With RPA@r2SCAN, we obtain for orthorhombic Au₂MoRu₂Ta (Amm2) (remark: doubtful: the cell and its end members may not have kept one structure) an energy relative to the composition-weighted average of TaRuAu and MoRuAu in their I4mm forms of 19.75 meV per atom.